hexagonal Ta₂GaC(0001) on cubic BaTe(100) | r2SCAN+rVV10 with HSE06 band edges (remark: this method failed a lab check: a barrier's change between two metals on one substrate) | electron Schottky barrier: 0.0291 eV | hole Schottky barrier: 2.01 eV
tetragonal Na₃PaF₈(001)/monoclinic BiVO₄(010) junction | r2SCAN+rVV10 with HSE06 band edges | valence-band edge of Na₃PaF₈ above that of BiVO₄: 0.928 eV | conduction-band edge of Na₃PaF₈ above that of BiVO₄: 4.10 eV